Computed values

With r2SCAN on HSE06 geometries, we obtain for arsenic substituting for hafnium in monoclinic HfO2 (charge 0, spin 1/2, about C1 symmetry, nucleus: O with 3 Hf at 2.09 to 2.20 Å and 1 As at 2.40 Å, 2.4 Å from the atom with the most spin) (remark: this charge is never the stable one; in a test radical the isotropic part was over 25% off the all-electron value) an isotropic hyperfine parameter a for ¹⁷O of -29.3 MHz and an A_dip(¹⁷O) (A∥ = A_iso + 2A_dip) of -9.79 MHz.
Calculations on nitrogen substituting for oxygen neighboring interstitial copper in alpha-quartz SiO2 (charge +1, spin 1/2, about C1 symmetry, nucleus: O with 2 Si at 1.64 to 1.67 Å and 1 Cu at 2.20 Å, 2.2 Å from the atom with the most spin) with DFT-HSE06 yield an isotropic hyperfine parameter a for ¹⁷O of -24.4 MHz, an A_dip(¹⁷O) (A∥ = A_iso + 2A_dip) of -4.69 MHz, an integrated spin magnetization in the atom's Voronoi volume of 0.023 electrons, a spin-up minus spin-down s occupation in the atom's PAW sphere of 0.003 electrons and a site-projected net spin of p character (PAW sphere) of 0.020 electrons.